{"formula": "Pr3Pt4", "sg": "R-3", "xc": "r2SCAN", "avg. Bader charge (Pr) [e]": 1.64, "avg. Bader charge (Pt) [e]": -1.23}
{"formula": "AuCrTe4", "sg": "P2/m", "xc": "r2SCAN+rVV10", "Au 5d partial density of states at the Fermi level per eV per Au atom": 0.040, "Cr 3d partial density of states at the Fermi level per eV per Cr atom": 0.069, "Te 5s partial density of states at the Fermi level per eV per Te atom": 0.004, "Te 5p partial density of states at the Fermi level per eV per Te atom": 0.068}
{"formula": "Ba2CaAu", "sg": "P4mm", "xc": "r2SCAN", "ΔH_f [eV/atom]": -0.39}
{"formula": "CdFe(SO4)2", "sg": "C2/m", "xc": "r2SCAN+U", "O 2p orbital occupancy per atom": 5.0, "occupied O 2p band center relative to the valence band maximum [eV]": -4.57}
{"formula": "CsCo2SbBr8", "sg": "R-3", "xc": "r2SCAN+U+rVV10 shifted to the HSE06 gap", "optical absorption edge at 1 μm⁻¹ (direct transitions only) [eV]": 3.32, "calculated blueshift of the absorption onset from the bandgap [eV]": 0.04, "optical absorption edge at 10 μm⁻¹ (direct transitions only) [eV]": 3.49, "linear absorption coefficient (direct transitions, 589 nm) [per μm]": 0.00, "photovoltaic efficiency limit of a 0.5 μm film from direct optical transitions [%]": 2.1}
{"formula": "Ti2SeS3", "sg": "Pm", "xc": "r2SCAN+rVV10", "DOS at the Fermi level [per eV per atom]": 0.054}
{"formula": "Y2Ru3Al", "sg": "R-3m", "xc": "r2SCAN", "Y 4d partial density of states at the Fermi level per eV per Y atom": 0.44, "Ru 4d partial density of states at the Fermi level per eV per Ru atom": 0.63, "Al 3p partial density of states at the Fermi level per eV per Al atom": 0.27}
{"formula": "La3SnN2", "sg": "Pmmn", "xc": "r2SCAN+rVV10", "intraband plasma frequency [eV]": 2.27, "root-mean-square Fermi velocity [×10⁵ m/s]": 2.86, "product of electrical resistivity ρ and carrier mean free path λ [×10⁻¹⁶ Ω m²]": 33.3, "minimum unscreened plasma frequency [eV]": 1.06, "maximum Drude plasma frequency [eV]": 3.39, "resistivity–mean free path product along the best axis [×10⁻¹⁶ Ω m²]": 16.8}